First-principles data

formula & space group & system & method & remark & average electron effective mass [m0] \\
\hline
PbTi2SiO6 & Fm-3m & at 8 GPa & PBEsol & doubtful & 0.59 \\